## HfZrO4 in Pc, Ti on Hf's site next to interstitial H, polar orthorhombic phase, Hf and Zr in alternate (001) planes, charge +1, C1 symmetry
RPBE at r2SCAN's lattice results
H-O bond distance at the defect site: 0.977 Å
H...O separation between the hydrogen of the defect and the closest acceptor it points towards: 2.082 Å

## Mo-site-doped 2H-MoTe2 (P63/mmc) with an atomic ratio Ta/(Mo + Ta) of 3.12% (4.1×10²⁰ cm⁻³), bulk layered material, ordered neutral dopants, lattice constants fixed at pristine r2SCAN+rVV10 values, SOC neglected
TASK on r2SCAN+rVV10 geometries results
remark: the same calculation in HSE06 missed its lab check
optical mass for E ∥ c in the rigid-band model of the undoped crystal at matched hole density: 1.79 m₀
m*_opt ⊥ c (rigid-band model of the undoped host at the same hole density): 0.926 m₀

## gas-phase reaction NiBr2 + H2 → NiHBr + HBr
ωB97M-V//PBE0-D3(BJ) results
remark: not checked against measurements; the program warned about an electronic state
reaction enthalpy at 298 K: 143.9 kJ/mol
Δ_rG (298 K, 1 bar): 131 kJ/mol
Δ_rG (500 K, 1 bar): 121 kJ/mol
Δ_rG (700 K, 1 bar): 112 kJ/mol

## amorphous In2O3, O atom (bonded to 4 In; 3.07 Å from the defect) at interstitial H (charge +1; as a hydroxyl; nearest metals In at 2.6 Å, In at 2.6 Å, In at 2.6 Å, In at 3.1 Å and In at 3.5 Å)
LAK on r2SCAN geometries results
remark: such values missed their lab check; a learned potential made the glass
¹⁷O NMR quadrupolar coupling parameter C_Q: -2.17 MHz

## Sn in I41/amd, slip by [10-1] on (101)
RPBE on r2SCAN geometries results
remark: not checked against measurements
unstable SFE with out-of-plane relaxation only: 244 mJ/m²

## reaction HNiPr2(g) → NiPr2(g) + H(g), parent molecule: diisopropylamine
r2SCAN-D4//ωB97X-D3(BJ) results
remark: not checked against measurements
bond dissociation energy D_0: 3.72 eV

## reaction Ir(EtCp)(cod)(g) + 81/2 N2O(g) → Ir(s) + 15 CO2(g) + 81/2 N2(g) + 21/2 H2O(g), cod: 1,5-cyclooctadiene
ωB97M-V with measured sublimation enthalpies results
remark: this method missed its lab check
298 K reaction enthalpy: -124.71 eV

## Ni_2 cluster adsorbed on Cu(100), energetically preferred flat adsorption geometry
r2SCAN+rVV10 results
min. d(Ni–Ni), intracluster: 2.32 Å
shortest distance to a surface Cu atom: 2.35 Å
Q_Bader of the cluster: -0.09 e
sum of the Hirshfeld spin moments of the cluster atoms: 1.4 μB
E_adh (vs. isolated cluster at its as-adsorbed geometry, positive if bound): 5.53 eV

## low-density a-InGaZnO4 model with ρ = 5.24 g·cm⁻³, O atom (of a hydroxyl; neighbours In at 2.14 Å (which has 5 O), In at 2.16 Å (5 O), Zn at 2.26 Å (5 O); H at 0.984 Å; 0.98 Å from the defect) at interstitial H (charge +1; as a hydroxyl; nearest metals In at 2.6 Å, Zn at 2.6 Å, Ga at 2.7 Å, In at 2.8 Å and Zn at 2.8 Å), smeared by 1 eV, energy axis anchored to the peak position measured for ZnO
LAK with a full core hole on r2SCAN geometries results
remark: not checked against measurements; a learned potential made the glass
O K-edge absorption intensity at the top of peak 1 of 2 (as a cross section): 1.13 Mb
O K-edge absorption cross section at the 2nd of 2 peaks: 1.08 Mb

## reaction RhCl(CO)2* + O* → RhCl(CO)* + CO2* on Rh(111) precovered with 6.0 O per nm², in-plane cell area 1.01 nm²
r2SCAN+rVV10//rev-vdW-DF2 results
remark: the same calculation in rev-vdW-DF2 missed its lab check on clean surfaces' barriers; the layer rearranges into a higher form than its reference, and a lower one may exist; the barrier may be too low, as DFT didn't follow the whole path; the slab's lower magnetic state isn't used
transition-state energy relative to the separately adsorbed reactants: 1.36 eV

## an isolated pair of neutral Li and Ge atoms, lowest electronic state found, classical scattering by the repulsive part of the potential, by centre-of-mass energy
scalar-relativistic r2SCAN results
remark: not checked against measurements
transport cross section at 100 eV: 1.67 Å²
transport cross section at 300 eV: 0.851 Å²
transport cross section at 1000 eV: 0.335 Å²
transport cross section at 3000 eV: 0.127 Å²

## wurtzite Al0.75Sc0.25N with Ca on 12.5% of the cation sites and compensating vacancies on 4.17% of the N sites, 0 GPa, one Al30Sc12Ca6N46 quasirandom supercell, lowest of the unconstrained ferroelectric switching paths found, 48 formula units
HSE06 on r2SCAN+rVV10 geometries results
calculated VBM–CBM gap (at the transition state): 1.7 eV